DFT results

- monoclinic Zr2Ti2CrN5 (Cm), spins parallel: LDA net magnetization 0.20 Bohr magnetons per atom
- tetragonal Mn2Co5Pt (P4mm): PBEsol net magnetization 1.90 Bohr magnetons per atom